Computed values

When C on Si's site near the interface of nitrided SiO2 on the polar faces of 4H-SiC (1.9 Å into the amorphous SiO2 from interface 2, the C face, (000-1), of 4H-SiC against nitrided SiO2, at a site bonded to 4 O) is calculated with DFT-r2SCAN (remark: one site in one model; includes a wider rearrangement of the stack; its rebonding leaves an atom further out short of a bond; involves a charge that breaks a bond of the interface's own; not converged with the cell's size; the same calculation in HSE06 missed its lab check), the transition level above valence band of 4H-SiC (0/-1) is 1.30 eV and the transition level above valence band of 4H-SiC (-1/-2) is 1.83 eV.
When NH3 adsorbed on Ir(211) precovered with 1.6 (Cp) per nm² (1.82 nm² cell) is calculated with optB88-vdW//rev-vdW-DF2 (remark: the same calculation in rev-vdW-DF2 missed its lab check on clean surfaces; the clean surface's cell may differ in width), the change in adsorption energy from the clean surface (positive if weaker) is 0.27 eV.